Simulation summary

Within DFT-r2SCAN, TlBa4InTa2O12 in I4_1/a, #88 is found to have a volume per atom of 15 Å3/atom. Sr4Cd2As2Se3 in P6_3/mmc, #194 was studied in G0W0 from r²SCAN (with r²SCAN's spin-orbit coupling added), where its calculated E_g^dir (G0W0+SOC) equals 1.83 eV and its calculated G₀W₀+SOC gap difference E_g(direct) − E_g(fundamental) equals 0.00 eV. Within DFT-r2SCAN, YPd5Ag2Hg2 (010) in Cmmm, #65 is found to have an electron work function of 4.3 eV. otavite (CdCO3) in R-3c, #167 was studied in DFT-r2SCAN, where its calculated E_gap equals 3.5 eV. Cs2SiP2 in Ibam, #72 was studied in DFT-HSE06, where its calculated E_gap equals 2.0 eV. K2CuV2O8 in P4bm, #100 was studied in r²SCAN+U, where its calculated lowest direct bandgap equals 1.36 eV. Within HSEsol, Li2Pb3Cl8 in C2/m (no spin) is found to have a volume per atom of 28 Å3/atom. CdZn15 in P-6m2, #187 was studied in DFT-r2SCAN, where its heat of formation equals 0.0 eV per atom. Ca3PI3 (310) in I4_132, #214 was studied in DFT-r2SCAN, where its surface energy per unit area equals 0.3 J/m^2. Zr5Ge3 in Pnma, #62 was studied in DFT-r2SCAN, where its modulus of elasticity in shear equals 73 GPa and its elastic modulus (E) equals 183 GPa. Within HSE06 (on a learned potential's structures, which DFT didn't relax again where its forces were small, with any size correction from that potential's own relaxations, and in HSE06's lattice), La3AlO6 in Pnma, #62 (ion: Cu, by: interstitial, directions: 1) is found to have a HSE06-calculated migration energy E_m of Cu_i along the easiest route of 1.88 eV. Within DFT-r2SCAN, CaSc3SiAs in P4/nmm, #129 is found to have a density of 3.48 g/cm3, a ΔE vs. competing phases of 49 meV atom⁻¹, a cohesive energy (E_coh) of 4.50 eV per atom and a density of states at the Fermi energy of 0.54 per eV per atom. Within DFT-PBEsol, Zr5Ag2H8 in I4/mmm, #139 is found to have a B_0 of 136 GPa. NaAc3CdO6 in R3m, #160 was studied in DFT-HSE06, where its calculated lowest direct bandgap equals 2.96 eV. AlSi29C29N in Cm was studied in DFT-r2SCAN, where its heat of formation equals -0.3 eV per atom. Pt6CuSi in Fm-3m, #225 was studied in DFT-r2SCAN, where its density equals 18.09 g/cm3, its cohesive energy (E_coh) equals 5.57 eV per atom and its density of states at the Fermi energy equals 0.744 per eV per atom. Within DFT-r2SCAN, CsLa3P2Se2 (0001) in R-3m, #166 is found to have a surface energy per unit area of 0.4 J/m^2. LiIrBe2 in Fm-3m was studied in r²SCAN+rVV10, where its volume per atom equals 10 Å3/atom. Within r²SCAN+rVV10, CdZn3Sn4N8 in C2, #5 is found to have a volume per atom of 14 Å3/atom. NaLaHf2O6 in Pmn2_1, #31 was studied in DFT-r2SCAN, where its volume per atom equals 13 Å3/atom. Ge on As's site in RbCaAs in P4/nmm was studied in r²SCAN+rVV10, where its room-temperature linewidth of the acceptor emission band equals 0.30 eV and its Huang-Rhys factor of the defect equals 11.4. Be2SiC2 in Pmm2, #25 was studied in DFT-r2SCAN, where its heat of formation equals -0.3 eV per atom. In the lab, TaN (ε, hexagonal B35) shows a band gap of 0 eV (a metal, no gap). TaN in Amm2, #38 was studied in DFT-r2SCAN, where its calculated E_gap equals 0.0 eV. Au2In2SeF6 in Fd-3m was studied in DFT-r2SCAN, where its calculated E_gap equals 1.1 eV.